Computed values

Task: estimate the r2SCAN-D4//ωB97X-D3(BJ) result for gaseous Hf(NMe2)3(NEtMe) (name: tris(dimethylamido)(ethylmethylamido)hafnium) (remark: not checked against measurements; the ion is at best metastable).
Answer: adiabatic electron affinity EA_ad -0.56 eV and vertical detachment energy of the anion 0.58 eV

Task: estimate the DFT-r2SCAN result for Fe on Ga's site next to Si on Ga's site in wurtzite GaN in P63mc (charge +1, C1 symmetry, local vibrational mode: the highest of 7, mainly a stretch of N-Si) (remark: may lie within the host's longitudinal optical band).
Answer: Δω_harm (²⁸Si→³⁰Si at defect Si) -5.0 1/cm and ν_harm(¹⁵N) − ν_harm(¹⁴N) for substitution of one N at a distance of 1.77 Å from the defect Si -16.8 1/cm

Q: What does PBE0-D3(BJ) give for gaseous SF4?
A: The r_min(S–F), centre to ligand is 1.554 Å, the upper end of the range of central S to ligand F distances is 1.651 Å, the q(S) of the central atom, IAO is 1.90 e and the QTAIM charge on the central S is 2.70 e.

Q: What does rev-vdW-DF2//r2SCAN+rVV10 give for H2 adsorbed on a full inhibitor layer of acetic acid (bound by AcOH + OH* → C2H3O2* + H2O; 0.7 per nm²) on methylated a-SiO₂ slab modeling SiOCH, bearing 2.8 Si-CH₃ groups and 1.4 OH groups per nm² (1.45 nm² cell) (remark: r2SCAN+rVV10 missed its lab check on layers' densities and losses; one patch of a glass that a learned potential made; the slab may have a lower form)?
A: The E_ads of the molecule (negative = bound) is -0.08 eV.

Task: estimate the RPBE result for S-for-Al substitution at the coincidence-site-lattice interface of RhAl(110) with O-terminated α-quartz SiO₂(0001) (one solute atom per 1.25 nm², matched at 10:6 surface cells, rotated by 0°, SiO2 strained by 0.9% and -1.1%) (remark: the same calculation in r2SCAN missed its lab check; an idealized interface, with no sites tried inside the SiO2; the partner has distorted; a lower structure may exist; the conductor would break within itself first; the fracture surfaces are metastable; the bare oxygen-rich face may have a lower form).
Answer: effect of solute on work of separation, per solute atom, Rice-Wang (positive = cohesion-enhancing, negative = embrittling), RhAl-side fracture surface carrying the solute -3.39 eV

Q: What does ωB97M-V//ωB97X-D3(BJ) give for gaseous RuF5?
A: The lowest-energy spin multiplicity is 4.

Task: estimate the DFT-r2SCAN result for the (33-67)[1-100] symmetric tilt grain boundary in hcp Ru (remark: not checked against measurements).
Answer: work of decohesion to relaxed, pristine free surfaces 5.08 J/m2 and bulk W_sep on the GB planes 6.92 J/m2

Task: estimate the DFT-PBEsol result for Gd–Ti co-doped polar o-phase ZrO₂ (Pca2_1) with Gd on 6.25% and Ti on 3.12% of cation sites, compensated by vacancies on 1.56% of O sites (stress-free, one quasi-random Zr29Gd2TiO63 cell, uniform polarization reversal with the polar and spacer layers swapping roles) (remark: not checked against measurements).
Answer: polarization switching barrier 19.8 meV per formula unit, energy difference between the reversed and initial states at fixed dopant positions 8.6 meV per formula unit and spontaneous polarization Ps (half the switched charge along c) 47.4 μC cm⁻²

Task: estimate the r2SCAN ΔSCF on r2SCAN+rVV10 geometries result for an Al atom (bonded to 3 Cl, and to 3 Rh of the surface) of intact adsorbed AlCl3 on adsorbate-free Rh (111) facet (coverage 1.01 per nm²) (remark: not checked against measurements; at best metastable, as a reacted form is lower).
Answer: Al 2p3/2 BE shift from Al with 3 bonded Cl neighbors in AlCl₃ vapor (WF of the adsorbate-free surface added) -3.91 eV, initial-state contribution to ΔCEBE(Al 2p3/2) w.r.t. Al bonded to 3 Cl in an isolated AlCl₃ molecule, with the work function φ of the adsorbate-free slab added -1.02 eV and screening contribution ΔE_scr to the Al 2p3/2 XPS shift from Al with 3 Cl nearest neighbours in AlCl₃ vapour, after adding the surface's pre-adsorption work function -2.89 eV

Q: What does r2SCAN+rVV10 give for the reaction N-H* + HfCl4 → N-HfCl3* + HCl at a full inhibitor layer of 1,2,4-triazole (bound by triazole + NH2* → C2H2N3* + NH3; 3.4 per nm²), less one molecule per cell, on amorphous Si3N4 with 4.3 NH2 and 4.3 NH per nm² (1.16 nm² cell) (remark: an unconfirmed saddle; one patch of a glass that a learned potential made; the slab has a lower form)?
A: The transition-state Hf–N distance (reacting atoms) is 2.13 Å, the shorter of the two reacting N-H distances at the TS is 2.44 Å, the reacting N-H distance at the transition state (longer of two) is 5.94 Å, the transition-state Hf–Cl distance (reacting atoms) is 4.11 Å and the transition-state H–Cl distance (reacting atoms) is 1.29 Å.

Q: What does ωB97M-V//PBE0-D3(BJ) give for the gas-phase reaction MoCl3(OiPr)2 → MoCl2(OiPr)2 + Cl?
A: The bond dissociation energy at 298 K (as an enthalpy) is 260.4 kJ mol⁻¹, the Gibbs energy change on reaction at 298 K and 1 bar is 217 kJ mol⁻¹, the Gibbs energy change on reaction at 500 K and 1 bar is 188 kJ mol⁻¹ and the Gibbs energy change on reaction at 700 K and 1 bar is 160 kJ mol⁻¹.

Task: estimate the r2SCAN+rVV10 result for a substrate-free ZrO₂ film with a thickness of 6 cation layers, cut parallel to the (011) plane of the polar Pca21 crystal (polar axis c, with 3 H2O taken up on each face and 1 × (H⁺ taken off on the positive face and H⁺ added on the negative face) per 38 Å² cell) (remark: not checked against measurements).
Answer: surface energy σ (mean of both faces, relative to the crystal and free H2O at 0 K) -0.1 J/m2, relative energy ΔE taking the bulk m-phase (P21/c) and isolated H₂O at 0 K as zero 4.2 meV per cation and E_rel of the parent crystal (reference: bulk monoclinic P21/c) 34.8 meV per cation